First-principles data

When SnZr<sub>3</sub>Hf<sub>4</sub> (space group #25) (-1% uniaxial strain along [010]) is calculated with MACE-MPA-0 (machine-learned potential), the average volume per atom is 23 Å³ per atom. When ZrHfAl<sub>4</sub>C<sub>5</sub> (space group #160) (+0.75% uniaxial strain along [11-20]) is calculated with MACE-MPA-0 (machine-learned potential), the average volume per atom is 12 Å³ per atom. We ran MACE-MPA-0 (machine-learned potential) on CoRu<sub>2</sub>Ta (space group #123) and found that its average volume per atom is 14 Å³ per atom. We ran MACE-MPA-0 (machine-learned potential) on MoNaS3 (space group Pm-3m, #221) and found that its average volume per atom is 21 Å³ per atom.